formula & case & method & remark & mean out-of-plane polar cation-anion offset in the bulk [Å] \\
\hline
wurtzite Al$_{0.75}$Y$_{0.25}$N(0001) film sandwiched between N-terminated ZrN(111) electrodes under short-circuit conditions & 8 cation monolayers, zigzag-chain minority-cation order, rs-ZrN epitaxially strained to the film, single-domain state & r²SCAN+rVV10 & not checked against measurements & 0.57 \\
wurtzite Al$_{0.67}$Sc$_{0.33}$N(0001) film sandwiched between Ti-terminated TiN(111) electrodes under short-circuit conditions & thickness 8 cation planes, minority-cation zigzag chains, B1 TiN at the film's in-plane lattice, abrupt single-domain model, top electrode's interfacial metal atoms all swapped for Mo, P pointing up, toward the top interface & r²SCAN+rVV10 & not checked against measurements & 0.50 \\